Computed values

compound & symmetry & method & remark & Ge2Sb2Te5–Ge2Bi2Te5 mixing energy (Cm endmembers as reference) [meV/atom] \\
\hline
Ge2BiSbTe5 & Cm & PBE & doubtful: the cell and its end members may not have kept one structure & 0.632 \\